DFT results

When orthorhombic CaNiFeO(PO4)2 (Pnma) is calculated with r2SCAN+U, the atomic volume is 11.8 A^3/atom.

Experimentally, InCl (Cmcm) has a density of 4.18 g/cm³ (red, 298 K). Experimentally, InCl (P213) has a cohesive energy of 2.95 eV per atom. We ran DFT-r2SCAN on InCl (Cmcm) and found that its D_calc is 4.23 g/cc, its decomposition energy (negative if stable) is 0 meV per atom and its atomization energy per atom is 2.82 eV/atom.

When GdBe2Ge2 (I4/mmm) is calculated with DFT-r2SCAN, the max. atomic moment is 7.09 Bohr magnetons, the spontaneous magnetization is 0.00 T, the magnitude of the spin polarisation P at the Fermi energy is 0.00 % and the energy change from FM to the most stable non-FM ordering is -19 meV per magnetic atom.

When a neutral V_{N} center in orthorhombic AlBN2 (Pna21) is calculated with DFT-r2SCAN, the vacancy-induced Δμ_tot is 1 Bohr magnetons.

We ran the Bethe-Salpeter equation (on r2SCAN's bands) on K3SbS3 (P213) (gap: HSE06) and found that its BSE-calculated electron–hole binding energy of the lowest-lying spin-singlet exciton is 1.143 eV, its splitting between the lowest singlet and the lowest bright exciton is 56 meV, its energy difference ΔE between the first non-dark singlet state and the lowest singlet state is 56 meV, its total oscillator strength f_tot of the first bright exciton is 0.56 per nm³, its oscillator strength of the first bright exciton along its strongest polarization direction is 0.6 per nm³ and its exciton singlet–triplet splitting is 382.0 meV.

We ran DFT-HSE06 on monoclinic SiS2 (silicon(IV) sulfide) (P21/c) and found that its calculated direct band gap is 4.53 eV.

We ran DFT-r2SCAN on rhombohedral Li7Co8C32O32I (R3m) and found that its magnetization M is 0.00 μ_B/atom.

We ran DFT-HSE06 on trigonal Ba3MgSi2O8 (P-3m1) and found that its calculated bandgap is 6.57 eV.

When orthorhombic Rb2GeO3 (Cmc21) is calculated with DFT-r2SCAN, the magnetization M is 0.00 μ_B/atom.

We ran r2SCAN+rVV10 on K2Zn(N3)N (C2/m) and found that its magnetization M is 0.00 μ_B/atom.

When orthorhombic AlZr6N4 (Cmcm) is calculated with DFT-r2SCAN, the atomic volume is 14.4 A^3/atom.

When triclinic Y7Cu3Te12 (P1) is calculated with r2SCAN+rVV10, the atomic volume is 30.6 A^3/atom.